Calculated properties

When SnSi2 (I-4m2, #119) ((110)-plane biaxial strain: -0.8%) is calculated with LDA, the lowest optical phonon at the zone centre (negative if imaginary) is 66.89 cm⁻¹.